formula  symmetry  case  functional  remark  result
potassium magnesium chloride  P4/mbm  neutral Cl vacancy defect (4-fold site), 40-atom supercell  r2SCAN meta-GGA  -  largest displacement of a host atom 0.108 angstrom
RhPCl2  -  Te dopant on a P site in a sheet, 1/9 substitution  DFT-LDA  doubtful: it includes the strain energy of another functional's geometry  substitutional energy 1.80 eV
Au6Ag2In  C2/m  -  PET-OMAD-S (machine-learned potential)  without LO-TO splitting  top zone-centre optical mode 147 cm⁻¹
SiGe2N4  P21/m  In dopant on a Ge site (site 2 of 2), 1/8 substitution  r2SCAN meta-GGA  doubtful: the moment doesn't fit the electron count, so bands are partly filled on this k-mesh  net spin magnetization integrated over the cell 0.853 μ_B; largest atomic spin magnetic moment 0.221 μ_B